First-principles data

We ran HSE06 ΔSCF on r2SCAN geometries on a Ga atom (neighbours O at 1.91, 1.93, 1.94, 2.03, 2.09 and 2.20 Å; nearest metal Ga at 2.78 Å; 3.76 Å from the defect) at an O vacancy (charge +2; the missing O was bonded to 3 Ga; nearest metals Ga at 1.9 Å, Ga at 2.2 Å, Ga at 2.6 Å, In at 2.8 Å and Ga at 3.1 Å) in amorphous indium gallium oxide with an atomic In:Ga ratio of 1:2 (remark: not checked against measurements; a learned potential made the glass; includes a lasting rearrangement of the glass; without the cell's charged background, about 0.2 eV higher per unit of positive charge) and found that its core-level Ga 2p binding-energy shift (relative to its element's mean in the defect-free film) is -0.10 eV. We ran r2SCAN ΔSCF on a Ti-on-Ga substitution neighboring a C-on-O substitution in β-Ga2O3 (space group No. 12) (charge -1, on the O site with 4 Ga at 1.87 to 2.07 Å and the Ga site with 6 O at 1.94 to 2.07 Å, atom: Ga with 5 O at 1.94 to 2.35 Å and 1 C at 1.95 Å, 2.0 Å from the defect) (remark: such values missed their lab check, which had only other elements) and found that its core-level Ga 2p binding-energy shift (relative to the same site in the perfect crystal) is -0.97 eV, its core-level Ga 2p binding-energy shift (relative to the mean over Ga's sites in the perfect crystal) is -1.01 eV, its initial-state part of the Ga 2p shift (relative to the same site in the perfect crystal) is -0.62 eV and its final-state (screening) part of the Ga 2p shift (relative to the same site in the perfect crystal) is -0.35 eV.